{"compound": "Rb3Y(AsO4)2", "space_group": "P-3m1, trigonal", "method": "r²SCAN", "E_f [eV atom⁻¹]": -2.21}
{"compound": "Sr2LaPuO6", "space_group": "P21/c, monoclinic", "method": "r²SCAN+U", "E_f [eV atom⁻¹]": -3.34}
{"compound": "Ba2SrY2Cu2PtO10", "space_group": "C2/m, monoclinic", "method": "r²SCAN+U", "E_f [eV atom⁻¹]": -2.51}
{"compound": "NpO(SO4)", "space_group": "C2/c, monoclinic", "method": "r²SCAN", "E_f [eV atom⁻¹]": -2.37}
{"compound": "NiPd2Ag", "space_group": "P4/mmm, tetragonal", "method": "r²SCAN", "E_f [eV atom⁻¹]": -0.02}
{"compound": "AlPoAt", "space_group": "P21/c, monoclinic", "method": "r²SCAN+rVV10", "E_f [eV atom⁻¹]": -0.40}
{"compound": "orthorhombic CsPbCl3", "space_group": "Pnma, orthorhombic", "method": "r²SCAN+rVV10", "E_f [eV atom⁻¹]": -1.83}
{"compound": "K5InI6", "space_group": "C2/m, monoclinic", "method": "r²SCAN+rVV10", "E_f [eV atom⁻¹]": -1.49}